First-principles data

compound & space group & theory & lowest optical phonon frequency at Γ (imaginary shown as negative) [cm^-1] \\
\hline
Ga2AlP3 & I-4m2 & PET-MAD-S 1.6 (machine-learned potential) & 99.33 \\
InAsO4 & Cmmm & MACE-MPA-0 (machine-learned potential) & 82.53 \\